First-principles data

[transition-state theory on r²SCAN+rVV10 (no better than guessing on published processes)] bare Cu(111) vs. methylated a-SiO2 as a SiOCH model (2.8 nm⁻² Si-CH3, 1.4 nm⁻² OH), initial uptake of triisobutylaluminium with no inhibitor, precursor at 10 Pa (remark: this method missed its lab check on sticking probabilities; first steps on ideal surfaces, not a film's selectivity; one patch of a glass that a learned potential made; the slab may have a lower form; this approach missed its lab check on selectivity; uptake on Cu(111) may be too high): log10 of the uptake rate on Cu(111) over that on SiOCH (150 °C) = 0.0, log10 of the uptake rate on Cu(111) over that on SiOCH (250 °C) = 0.0, log10 of the uptake rate on Cu(111) over that on SiOCH (350 °C) = 0.0